Computed values

formula, system, method, "migration barrier for Mg by vacancies along the easiest path, by a learned potential [eV]"
wurtzite-derived Mg₂SbN₃, "ion: Mg, by: vacancy, directions: 1", a learned potential (on structures that it relaxed and DFT didn't), 1.01